Calculated properties

Task: estimate the DFT-r2SCAN result for Li4Cd (C2/m).
Answer: avg. Bader vol. (Li) 4.4 Å^3 and avg. Bader vol. (Cd) 76.1 Å^3

Q: What does DFT-r2SCAN give for YFeCoB2 (#119)?
A: The EFG tensor eigenvalue Vzz for Y is -11.5 ×10²¹ V/m², the asymmetry parameter η of the Y EFG tensor is 0.00, the EFG tensor eigenvalue Vzz for Fe is 5.12 ×10²¹ V/m², the asymmetry parameter η of the Fe EFG tensor is 0.00, the EFG tensor eigenvalue Vzz for Co is 3.92 ×10²¹ V/m² and the asymmetry parameter η of the Co EFG tensor is 0.00.

Task: estimate the r2SCAN+rVV10 result for LiBaYCl6 (#163).
Answer: avg. Bader vol. (Li) 3.7 Å^3, avg. Bader vol. (Ba) 28.0 Å^3, avg. Bader vol. (Y) 13.9 Å^3 and avg. Bader vol. (Cl) 34.8 Å^3

Task: estimate the DFT-r2SCAN result for Li3Cu4SnO8 (C2/m).
Answer: enthalpy of formation -1.33 eV per atom

Task: estimate the r2SCAN+rVV10 result for Sr8AsN4 (#12).
Answer: bulk modulus B 35 GPa

Task: estimate the DFT-r2SCAN result for Ti8FeCo2 (#12).
Answer: reflectance dip wavelength 650 nm and dip reflectivity R_dip 55 %

Task: estimate the DFT-r2SCAN result for Ni6Zn5Ga (#10).
Answer: ε″ (interband, 0.5 eV) 22, ε″ (interband, 0.75 eV) 20, ε″ (interband, 1 eV) 19, ε″ (interband, 1.25 eV) 20, ε″ (interband, 1.5 eV) 19 and ε″ (interband, 2 eV) 13

Task: estimate the DFT-r2SCAN result for BaIrAgGe (#129).
Answer: spectral extent of optical hyperbolicity 0.00 eV and average interband ε₂ between 800 and 2500 nm 19

Q: What does DFT-HSE06 give for AgAuF2 (#166)?
A: The computed band gap is 0.44 eV.

Task: estimate the r2SCAN+rVV10 result for AgInSnTe4 (#82).
Answer: bulk modulus B 29 GPa

Task: estimate the DFT-r2SCAN result for MoCrB (#51).
Answer: avg. Bader vol. (Mo) 13.2 Å^3, avg. Bader vol. (Cr) 9.8 Å^3 and avg. Bader vol. (B) 9.1 Å^3

Task: estimate the r2SCAN shifted to the HSE06 gap result for BaCa2V2O8 (R-3).
Answer: energy at which direct absorption first reaches 1 per micrometre 5.44 eV, computed excess of the optical onset over the energy gap 0.05 eV, energy at which direct absorption first reaches 10 per micrometre 5.46 eV, direct absorption coefficient at 589 nm 0.00 per μm and ideal PCE at 0.5 μm absorber thickness (direct transitions only) 0.0 %